Q: What does DFT-LDA give for Nb4AlSiN2 (P-6m2, No. 187)?
A: The density of states within about 0.2 eV of the Fermi energy is 0.396 states/eV per atom.

Task: estimate the HSE06 hybrid DFT result for ordered Sn0.5Si1.5C3 (Cm, No. 8) (at 10 GPa).
Answer: density of states within about 0.2 eV of the Fermi energy 0.118 states/eV per atom